Calculated properties

## ordered Mg₀.₂Cd₀.₈Se (I4̄)
PET-OMAD-S (machine-learned potential) results
bulk modulus B: 49 GPa

## ZrTiRu₂N₄ (Pmmm)
PBEsol results
bulk modulus B: 301 GPa

## Zr3HfAl8 (P3m1)
PBEsol results
bulk modulus B: 121 GPa

## Ge7STe6 (R-3m)
MACE-MPA-0 (machine-learned potential) results
bulk modulus B: 51 GPa

## MgZr3P (Pm-3m)
LDA results
bulk modulus B: 105 GPa

## Pb₆S₅Se (C2/m)
PBEsol results
bulk modulus B: 59 GPa

## Al₈P₄As₃Sb (P3m1)
PET-MAD-S 1.6+D3(BJ) (machine-learned potential) results
bulk modulus B: 74 GPa

## Mg₂ScPb (P4/mmm)
HSE06 results
bulk modulus B: 54 GPa